1. diamond-cubic germanium (space group #227), O interstitial (O_{i}), at the measured lattice, charge 0: DFT-r2SCAN Bader charge of one Ge atom 4.5 Å from the defect center 0.01 e, mean Bader charge per atom for 2 Ge atoms lying 5.0 Å from the defect center -0.01 e